Calculated properties

Crystal & Space group & Method & Remark & Top optical phonon [cm-1] \\
\hline
hcp Hf & P63/mmc & PBEsol & without LO-TO splitting & 106 \\